[Eliashberg theory (on r²SCAN's linear response, with PBEsol's spin-orbit correction)] tetragonal Ta4N5 [I4/m, no. 87]: Sommerfeld constant from r2SCAN with any spin-orbit coupling correction included = 8.57 mJ/(mol K²), anisotropic Migdal–Eliashberg critical temperature Tc (r²SCAN, SOC-corrected where applicable) = 12.4 K, electron-phonon coupling constant = 1.49, isotropic Migdal–Eliashberg critical temperature = 11.6 K, relative width of the superconducting gap distribution on the Fermi surface in r2SCAN, with any spin-orbit coupling correction = 77 %, defect-free London length λL calculated with r2SCAN, including the spin-orbit correction if any = 59 nm